HISS gives the (001) face of Pd2Au2Ag3 [C2/m] (12.5 Å film) (remark: doubtful: it includes the strain energy of another functional's geometry) a surface energy per unit area of 1.04 J/m2.

GGA-PBEsol gives the (11-20) surface of YZnAsO [R-3m] (5.9 Å film) a surface energy per unit area of 0.91 J/m2.

SevenNet-l3i5 (machine-learned potential) gives the (010) face of LaZn2GaGe [Imm2] (6.4 Å film) a surface energy per unit area of 0.64 J/m2.

GGA-PBEsol predicts that the (100) face of CsNa2TaS4 [I-42m] (14.4 Å film) has a surface energy per unit area of 0.22 J/m2.

optB88-vdW gives the (111) face of lithium hexahydridoplatinate(IV) [Fm-3m] (7.6 Å film) (remark: doubtful: it includes the strain energy of another functional's geometry) a surface energy per unit area of 0.30 J/m2.

DFT-LDA gives the (010) surface of TaMn2B4 [Immm] (7.8 Å film) (remark: doubtful: it includes the strain energy of another functional's geometry) a surface energy per unit area of 4.23 J/m2.

SevenNet-0 (machine-learned potential) predicts that the (001) surface of Mn6Co5Pt [Immm] (18.2 Å film) has a surface energy per unit area of 1.42 J/m2.

HSE12s predicts that the (11-20) face of MgIn2As2 [P63/mmc] (8.1 Å film) (remark: doubtful: it includes the strain energy of another functional's geometry) has a surface energy per unit area of 0.58 J/m2.